Relaxed structures from a DFT study of Na on Cd's site at the Cd core of the 30° Shockley partial in CdTe (F-43m)

They can include metastable forms and reference structures, such as a clean host or a free molecule. Learned potentials proposed many of the starting structures, and made any amorphous part.

The defect in the dipole's cell (Cd287NaTe288, net moment 1 μB), relaxed in r2SCAN:
576
Lattice="24.8616 -22.7179 1.0841 23.4425 22.7179 -1.3517 0 0 18.5481" pbc="T T T"
Cd 33.176 11.853 -0.665
Cd 17.085 11.772 -0.551
Te 17.119 14.628 -0.55
Te 19.809 7.058 -0.487
Cd 30.546 8.049 -0.518
Te 22.474 10.847 -0.485
Te 30.514 10.878 -0.548
Cd 25.151 11.8 -0.484
Te 25.169 14.641 -0.462
Cd 19.807 15.57 -0.471
Cd 27.845 15.605 -0.502
Te 27.883 7.083 -0.447
Cd 22.487 8.002 -0.443
Te 19.873 18.418 -0.388
Te 27.895 18.442 -0.415
Cd 22.565 19.379 -0.369
Cd 27.96 4.25 -0.34
Te 30.835 -0.525 -0.116
Cd 17.427 0.402 -0.118
Cd 25.508 0.468 -0.138
Te 20.352 -4.256 0.116
Cd 31.095 -3.364 0.12
Cd 23.014 -3.316 0.052
Cd 33.434 0.467 0.119
Te 36.645 -4.166 0.241
Na 36.849 0.71 0.241
Te 17.764 -8.043 0.34
Cd 36.6 -7.033 0.332
Cd 15.029 -3.276 0.335
Cd 12.41 -7.106 0.606
Cd 39.394 -3.274 0.592
Te 9.731 -8.045 0.736
Te 12.39 -4.301 0.692
Te 39.521 -0.47 0.848
Cd 7.13 -3.298 0.862
Te 47.603 -0.495 0.863
Cd 44.939 0.456 0.916
Te 7.244 -0.46 1.015
Cd 4.6 0.509 1.096
Te 4.878 3.337 1.326
Cd 39.845 4.359 1.317
Cd 7.592 4.264 1.351
Te 7.657 7.113 1.445
Te 39.929 7.171 1.401
Te 13.127 3.19 1.628
Cd 10.37 7.998 1.553
Cd 34.543 8.12 1.629
Te 34.528 10.935 1.644
Cd 13.067 11.812 1.641
Te 37.267 3.329 1.652
Te 15.763 7.053 1.735
Cd 15.782 4.195 1.784
Te 31.901 7.102 1.79
Cd 18.446 7.989 1.823
Te 18.442 10.842 1.774
Te 26.5 10.862 1.832
Cd 21.124 11.785 1.83
Cd 29.172 11.823 1.776
Te 21.153 14.632 1.846
Te 29.177 14.656 1.809
Te 21.259 3.3 1.938
Cd 31.959 4.27 1.882
Te 23.855 7.076 1.881
Cd 26.528 8.024 1.869
Cd 23.835 15.587 1.861
Te 23.898 18.429 1.941
Cd 26.579 19.402 1.913
Cd 13.648 0.345 2.044
Te 29.312 3.289 1.98
Cd 23.931 4.237 1.977
Te 18.837 -0.488 2.207
Te 26.843 -0.496 2.195
Cd 21.488 0.472 2.16
Cd 29.495 0.461 2.192
Te 34.988 -0.415 2.318
Cd 24.394 -18.449 2.438
Te 24.371 -4.259 2.377
Te 32.484 -4.275 2.443
Cd 19.004 -3.313 2.436
Cd 27.045 -3.33 2.374
Te 21.719 -19.427 2.505
Te 24.473 -15.611 2.526
Cd 27.156 -14.659 2.502
Te 27.176 -11.817 2.522
Cd 29.862 -10.885 2.541
Te 21.779 -8.032 2.537
Te 29.848 -8.039 2.494
Cd 24.452 -7.094 2.481
Cd 35.133 -3.228 2.466
Cd 19.166 -14.63 2.617
Te 35.245 -11.857 2.621
Cd 21.818 -10.863 2.565
Cd 32.538 -7.125 2.551
Te 16.365 -4.294 2.617
Te 19.144 -11.806 2.663
Te 37.94 -8.04 2.656
Cd 16.418 -7.112 2.667
Cd 13.772 -10.873 2.843
Cd 40.637 -7.137 2.848
Te 13.752 -8.056 2.905
Te 40.695 -4.284 2.92
Cd 11.114 -3.291 3.037
Cd 43.393 -3.339 3.012
Cd 8.407 -7.093 3.065
Cd 40.887 0.508 3.122
Te 8.438 -4.267 3.162
Te 43.549 -0.494 3.205
Te 11.188 -0.477 3.269
Cd 8.574 0.55 3.318
Te 3.292 -0.473 3.416
Cd 0.632 0.481 3.457
Te 41.176 3.309 3.595
Te 8.955 3.353 3.675
Cd 38.576 8.097 3.725
Cd 11.719 4.209 3.865
Cd 35.896 4.38 3.855
Te 11.702 7.065 3.897
Te 35.895 7.192 3.931
Cd 14.399 7.977 4.048
Te 14.405 10.845 3.974
Cd 33.178 11.857 3.974
Te 17.214 3.292 4.14
Cd 30.549 8.046 4.108
Te 30.517 10.877 4.088
Cd 17.091 11.778 4.089
Te 17.122 14.633 4.085
Cd 27.849 15.61 4.134
Te 33.296 3.318 4.211
Cd 19.888 4.234 4.247
Te 19.817 7.076 4.156
Te 27.885 7.082 4.187
Cd 22.496 8.012 4.196
Te 22.478 10.854 4.152
Cd 25.156 11.805 4.152
Te 25.172 14.645 4.175
Cd 19.81 15.573 4.163
Te 19.879 18.421 4.238
Te 27.901 18.447 4.22
Te 25.299 3.296 4.308
Cd 27.96 4.247 4.288
Cd 22.57 19.381 4.266
Te 14.917 -0.507 4.531
Te 22.843 -0.482 4.493
Te 30.825 -0.51 4.533
Cd 17.543 0.488 4.542
Cd 25.502 0.467 4.504
Cd 33.444 0.486 4.476
Cd 28.409 -18.44 4.736
Te 28.411 -4.267 4.703
Cd 23.017 -3.314 4.691
Cd 31.095 -3.344 4.737
Te 25.718 -19.402 4.751
Cd 20.404 -18.451 4.825
Te 28.494 -15.598 4.818
Cd 23.143 -14.656 4.848
Cd 25.83 -10.876 4.84
Te 25.802 -8.037 4.802
Cd 28.482 -7.108 4.804
Te 20.357 -4.263 4.756
Te 36.597 -4.187 4.814
Te 20.469 -15.616 4.926
Cd 31.191 -14.667 4.854
Te 23.151 -11.819 4.88
Te 31.216 -11.817 4.863
Cd 33.915 -10.906 4.942
Te 33.917 -8.042 4.878
Cd 20.429 -7.092 4.857
Cd 15.029 -3.3 4.935
Cd 17.797 -10.872 4.989
Te 17.766 -8.049 4.982
Cd 36.594 -7.055 4.953
Te 15.12 -11.801 5.15
Cd 12.417 -7.113 5.24
Cd 39.304 -3.362 5.222
Te 12.4 -4.299 5.336
Te 9.734 -8.04 5.375
Cd 7.137 -3.293 5.491
Te 39.593 -0.495 5.515
Te 47.582 -0.492 5.491
Cd 44.92 0.468 5.517
Te 7.288 -0.456 5.65
Cd 4.635 0.503 5.74
Cd 12.479 0.348 5.751
Cd 39.936 4.345 5.925
Te 4.891 3.335 5.965
Cd 7.609 4.259 6.005
Te 39.922 7.159 6.031
Cd 37.205 0.75 6.099
Te 7.664 7.107 6.094
Te 13.031 3.183 6.18
Te 37.231 3.507 6.237
Cd 10.382 7.976 6.24
Cd 34.541 8.109 6.253
Te 34.531 10.927 6.281
Cd 13.063 11.817 6.279
Cd 15.746 4.095 6.428
Te 15.736 6.984 6.374
Te 31.896 7.112 6.432
Te 18.433 10.819 6.411
Cd 29.173 11.82 6.411
Te 29.175 14.653 6.446
Cd 31.947 4.286 6.503
Te 23.861 7.079 6.519
Cd 18.41 7.96 6.463
Cd 26.533 8.025 6.504
Te 26.502 10.862 6.469
Cd 21.114 11.773 6.467
Te 21.149 14.623 6.48
Cd 23.831 15.582 6.496
Cd 26.581 19.399 6.548
Te 21.27 3.3 6.582
Te 29.309 3.297 6.62
Cd 23.939 4.241 6.618
Te 23.898 18.425 6.576
Te 26.851 -0.489 6.839
Te 34.851 -0.488 6.846
Cd 21.514 0.473 6.81
Cd 29.504 0.471 6.841
Te 18.868 -0.486 6.862
Te 24.374 -4.257 7.016
Cd 27.047 -3.324 7.011
Te 21.712 -19.421 7.137
Cd 24.39 -18.446 7.072
Cd 27.153 -14.655 7.135
Te 29.851 -8.031 7.129
Cd 24.451 -7.093 7.118
Te 32.495 -4.255 7.073
Cd 18.992 -3.318 7.065
Cd 35.192 -3.342 7.107
Te 24.471 -15.608 7.161
Cd 19.161 -14.633 7.249
Te 27.177 -11.812 7.158
Cd 21.818 -10.863 7.202
Cd 29.863 -10.879 7.174
Te 21.779 -8.032 7.177
Cd 32.539 -7.11 7.178
Te 35.248 -11.871 7.273
Te 19.143 -11.81 7.3
Te 37.939 -8.034 7.289
Cd 16.417 -7.095 7.3
Te 16.352 -4.281 7.255
Cd 13.77 -10.867 7.478
Te 13.753 -8.05 7.546
Cd 40.638 -7.137 7.481
Te 40.69 -4.276 7.542
Cd 43.403 -3.356 7.641
Cd 8.404 -7.095 7.705
Cd 11.09 -3.27 7.657
Te 8.426 -4.271 7.8
Te 43.595 -0.508 7.845
Cd 40.971 0.514 7.83
Te 3.282 -0.475 8.036
Cd 8.646 0.459 7.988
Te 11.261 -0.517 8.074
Cd 0.624 0.484 8.076
Te 41.176 3.317 8.246
Te 8.945 3.294 8.325
Cd 38.589 8.099 8.361
Cd 11.717 4.055 8.531
Cd 35.869 4.396 8.579
Te 11.714 6.961 8.553
Te 35.902 7.199 8.567
Te 14.399 10.833 8.606
Cd 33.179 11.851 8.608
Cd 14.382 7.964 8.671
Te 30.515 10.88 8.728
Cd 17.085 11.771 8.72
Te 17.12 14.629 8.717
Te 17.189 3.246 8.783
Te 33.287 3.321 8.845
Te 19.809 7.058 8.786
Te 27.883 7.086 8.829
Cd 22.487 8.002 8.829
Cd 30.543 8.051 8.752
Te 22.475 10.847 8.787
Cd 25.152 11.8 8.788
Te 25.17 14.641 8.811
Cd 19.811 15.565 8.797
Cd 27.847 15.604 8.771
Te 25.303 3.298 8.949
Cd 19.855 4.21 8.875
Cd 27.961 4.254 8.93
Te 19.88 18.415 8.872
Te 27.896 18.441 8.857
Cd 22.573 19.379 8.9
Te 14.817 -0.569 8.995
Te 22.857 -0.481 9.143
Te 30.883 -0.502 9.163
Cd 17.426 0.403 9.156
Cd 25.514 0.469 9.151
Cd 33.506 0.516 9.167
Te 28.422 -4.259 9.338
Cd 23.017 -3.314 9.329
Te 25.716 -19.4 9.384
Cd 28.407 -18.438 9.364
Te 25.808 -8.032 9.439
Cd 28.489 -7.103 9.441
Te 20.354 -4.256 9.392
Cd 31.106 -3.343 9.379
Cd 20.417 -18.443 9.463
Te 28.488 -15.596 9.452
Cd 23.147 -14.654 9.484
Cd 31.18 -14.657 9.486
Te 23.154 -11.817 9.517
Te 31.213 -11.808 9.498
Cd 25.833 -10.872 9.477
Te 33.913 -8.025 9.511
Cd 20.428 -7.085 9.496
Te 36.614 -4.193 9.478
Te 20.468 -15.611 9.562
Cd 17.799 -10.866 9.624
Cd 33.909 -10.885 9.571
Te 17.764 -8.044 9.615
Cd 36.6 -7.072 9.596
Cd 15.028 -3.278 9.609
Te 15.121 -11.801 9.784
Cd 12.41 -7.107 9.88
Cd 39.329 -3.378 9.867
Te 9.731 -8.047 10.012
Te 12.389 -4.302 9.967
Cd 7.131 -3.297 10.135
Te 47.606 -0.494 10.128
Te 39.604 -0.502 10.162
Cd 44.952 0.473 10.165
Te 7.246 -0.459 10.287
Cd 4.603 0.51 10.363
Te 4.878 3.339 10.599
Cd 7.593 4.266 10.625
Cd 39.95 4.366 10.587
Te 7.658 7.114 10.719
Te 39.926 7.173 10.675
Cd 37.247 0.757 10.831
Cd 10.371 7.999 10.827
Te 13.126 3.19 10.902
Te 37.247 3.513 10.911
Cd 34.542 8.112 10.895
Te 34.53 10.928 10.918
Cd 13.068 11.809 10.916
Te 15.762 7.054 11.009
Te 18.442 10.841 11.046
Cd 15.781 4.196 11.059
Te 31.899 7.111 11.069
Cd 18.445 7.988 11.096
Cd 26.524 8.028 11.143
Te 26.499 10.865 11.107
Cd 21.125 11.783 11.102
Cd 29.171 11.824 11.052
Te 21.154 14.63 11.116
Te 29.176 14.657 11.084
Cd 23.836 15.586 11.132
Te 21.259 3.301 11.213
Cd 31.946 4.287 11.158
Te 23.853 7.079 11.156
Te 23.9 18.428 11.212
Cd 26.581 19.402 11.185
Cd 13.646 0.346 11.321
Te 29.313 3.292 11.257
Cd 23.931 4.24 11.252
Cd 21.485 0.473 11.436
Te 18.835 -0.488 11.481
Te 26.88 -0.486 11.475
Te 34.882 -0.483 11.524
Cd 29.539 0.467 11.472
Cd 27.056 -3.322 11.648
Cd 24.397 -18.443 11.709
Te 24.382 -4.253 11.652
Te 32.498 -4.255 11.718
Cd 19.003 -3.313 11.711
Te 21.715 -19.416 11.776
Te 24.472 -15.606 11.799
Cd 27.156 -14.654 11.775
Te 27.179 -11.811 11.796
Cd 21.821 -10.86 11.838
Cd 29.865 -10.877 11.815
Te 21.783 -8.029 11.811
Te 29.854 -8.029 11.768
Cd 24.457 -7.089 11.755
Cd 32.543 -7.114 11.825
Cd 35.192 -3.354 11.77
Cd 19.17 -14.626 11.89
Te 35.245 -11.855 11.896
Te 19.145 -11.803 11.936
Te 37.942 -8.039 11.932
Cd 16.418 -7.113 11.942
Te 16.365 -4.295 11.892
Cd 13.773 -10.876 12.117
Cd 40.644 -7.148 12.12
Te 13.753 -8.059 12.18
Te 40.702 -4.286 12.184
Cd 8.405 -7.091 12.338
Cd 43.415 -3.364 12.281
Cd 11.112 -3.29 12.312
Te 8.436 -4.266 12.436
Te 11.186 -0.477 12.544
Te 43.618 -0.516 12.477
Cd 41.002 0.511 12.483
Cd 8.572 0.55 12.593
Te 3.299 -0.473 12.684
Cd 0.644 0.486 12.72
Te 41.183 3.314 12.893
Te 8.954 3.353 12.949
Cd 38.597 8.099 13.019
Cd 11.718 4.209 13.14
Te 11.702 7.065 13.171
Te 35.904 7.209 13.208
Cd 33.177 11.858 13.244
Cd 35.875 4.411 13.267
Cd 14.399 7.978 13.323
Te 14.404 10.846 13.251
Te 17.213 3.293 13.413
Te 19.815 7.078 13.43
Cd 30.543 8.047 13.392
Te 22.476 10.856 13.427
Te 30.516 10.877 13.364
Cd 17.092 11.773 13.362
Cd 25.153 11.807 13.427
Te 17.124 14.628 13.358
Te 25.17 14.647 13.45
Cd 19.815 15.563 13.438
Cd 27.847 15.611 13.409
Te 33.292 3.329 13.494
Cd 19.886 4.236 13.52
Te 27.881 7.086 13.462
Cd 22.494 8.014 13.471
Te 19.885 18.41 13.514
Te 27.898 18.448 13.495
Cd 22.574 19.377 13.539
Te 25.301 3.298 13.581
Cd 27.961 4.254 13.567
Te 14.915 -0.507 13.807
Te 22.849 -0.48 13.764
Te 30.901 -0.5 13.807
Cd 17.54 0.489 13.816
Cd 25.508 0.469 13.772
Cd 33.516 0.533 13.857
Te 25.718 -19.398 14.023
Cd 28.41 -18.437 14.008
Te 20.359 -4.261 14.029
Te 28.429 -4.255 13.977
Cd 23.019 -3.311 13.963
Cd 31.116 -3.343 14.032
Cd 20.422 -18.439 14.106
Te 28.495 -15.595 14.091
Cd 23.147 -14.651 14.123
Cd 31.192 -14.664 14.128
Te 31.217 -11.813 14.137
Cd 25.834 -10.87 14.114
Te 25.811 -8.029 14.076
Cd 20.431 -7.091 14.131
Cd 28.491 -7.099 14.081
Te 36.616 -4.192 14.129
Te 20.468 -15.608 14.202
Te 23.155 -11.814 14.154
Cd 33.916 -10.902 14.217
Te 33.917 -8.036 14.154
Cd 36.6 -7.073 14.24
Cd 15.027 -3.3 14.209
Cd 17.801 -10.87 14.266
Te 17.767 -8.048 14.257
Te 15.123 -11.801 14.425
Cd 12.416 -7.112 14.513
Cd 39.335 -3.376 14.505
Te 9.733 -8.04 14.647
Te 12.398 -4.299 14.61
Cd 7.135 -3.293 14.765
Te 39.643 -0.512 14.797
Te 47.616 -0.497 14.76
Cd 44.97 0.482 14.796
Te 7.285 -0.456 14.924
Cd 12.476 0.347 15.027
Cd 4.633 0.504 15.015
Te 4.89 3.336 15.237
Cd 37.26 0.752 15.304
Cd 7.608 4.259 15.279
Cd 39.943 4.328 15.253
Te 39.925 7.147 15.321
Te 7.664 7.108 15.367
Te 13.03 3.182 15.455
Cd 10.382 7.977 15.514
Cd 34.529 8.118 15.531
Te 37.232 3.501 15.587
Te 15.736 6.984 15.648
Te 34.528 10.933 15.552
Cd 13.062 11.818 15.558
Cd 15.745 4.095 15.703
Te 31.895 7.1 15.708
Cd 18.409 7.96 15.738
Te 18.432 10.819 15.687
Te 26.5 10.863 15.743
Cd 21.112 11.773 15.744
Cd 29.171 11.822 15.687
Te 29.174 14.655 15.72
Cd 31.96 4.273 15.831
Te 23.858 7.08 15.793
Cd 26.53 8.027 15.782
Te 21.147 14.623 15.76
Cd 23.829 15.582 15.773
Cd 26.577 19.399 15.825
Te 21.268 3.301 15.854
Te 29.313 3.299 15.893
Cd 23.937 4.243 15.89
Te 23.895 18.425 15.854
Te 18.867 -0.486 16.134
Te 26.862 -0.488 16.102
Cd 21.512 0.474 16.078
Cd 29.515 0.476 16.091
Te 34.916 -0.449 16.218
Cd 24.395 -18.442 16.348
Te 24.375 -4.256 16.287
Cd 18.991 -3.318 16.337
Cd 27.048 -3.324 16.282
Te 21.715 -19.41 16.419
Te 24.475 -15.604 16.434
Cd 27.158 -14.65 16.409
Te 27.181 -11.808 16.432
Cd 29.867 -10.872 16.45
Te 29.86 -8.024 16.404
Cd 24.453 -7.092 16.392
Te 32.518 -4.241 16.362
Cd 35.222 -3.333 16.442
Cd 19.162 -14.636 16.536
Te 35.248 -11.871 16.546
Cd 21.818 -10.864 16.478
Te 21.78 -8.032 16.45
Cd 32.549 -7.099 16.461
Te 16.352 -4.281 16.528
Te 19.144 -11.812 16.576
Te 37.937 -8.033 16.578
Cd 16.417 -7.094 16.574
Cd 13.77 -10.866 16.754
Te 13.753 -8.05 16.819
Cd 40.64 -7.146 16.758
Te 40.701 -4.292 16.821
Cd 43.407 -3.361 16.919
Cd 11.088 -3.268 16.932
Cd 8.402 -7.094 16.977
Te 8.425 -4.271 17.073
Te 43.654 -0.52 17.099
Cd 41.023 0.446 17.227
Te 3.285 -0.475 17.314
Cd 8.643 0.457 17.263
Te 11.259 -0.516 17.351
Cd 0.627 0.484 17.363
Te 8.944 3.294 17.599
Te 41.181 3.291 17.553
Cd 38.588 8.103 17.651
Cd 11.715 4.054 17.805
Te 11.713 6.96 17.826
Te 35.895 7.219 17.837
Cd 14.381 7.963 17.946
Te 14.399 10.831 17.881
Cd 35.909 4.431 18.043
Te 17.189 3.245 18.057
Te 33.313 3.282 18.135
Cd 19.855 4.21 18.149
Te 25.3 3.297 18.219
Te 14.818 -0.568 18.266
Te 22.852 -0.483 18.41
Cd 28.408 -18.439 18.639
Te 28.409 -4.269 18.611
Te 25.717 -19.4 18.659
Te 28.489 -15.596 18.726
Te 25.804 -8.037 18.713
Cd 28.485 -7.111 18.717
Cd 20.398 -18.45 18.753
Te 20.473 -15.616 18.841
Cd 23.148 -14.656 18.761
Cd 31.181 -14.656 18.76
Te 23.153 -11.82 18.791
Te 31.216 -11.807 18.772
Cd 25.832 -10.876 18.752
Cd 33.911 -10.881 18.845
Te 33.922 -8.022 18.787
Cd 20.427 -7.085 18.77
Cd 17.799 -10.866 18.9
Te 15.122 -11.796 19.057
